Calculated properties

RPBE ΔSCF on r²SCAN+rVV10 geometries predicts that an N atom (bonded to 2 C and Si, and to Ta of the surface; one of 2 alike) of intact adsorbed SiMe2(NMe2)2 on bare Ta(110) (coverage 0.81 per nm²) (remark: its lab check passed, but had no case like this; at best metastable, as a reacted form is lower) has a binding energy of the N 1s photoemission line (zero at the Fermi level, calibrated using one measured line) of 399.97 eV.

r²SCAN+rVV10 gives the reaction SiH3CH3(g) → SiH2CH3* + H* (dissociative adsorption) at the two atoms of one dimer (bare Ge and bare Ge) on clean Si(001)-2×1 capped by two atomic layers of Ge (2.36 nm² slab cell) (remark: this method missed its lab check on barriers; a lower path may exist) an activation barrier relative to the adsorbed state of 0.64 eV, an energy of the transition state above the separated reactants of 0.15 eV, an activation energy for the back reaction of 1.75 eV and an overall activation energy, largest rise from any state to a later one of 0.64 eV.